TiMnIrNi in Pmmm / DFT (r2SCAN) (remark: not the ground state; without LO-TO splitting) / top zone-centre optical mode 289 cm^-1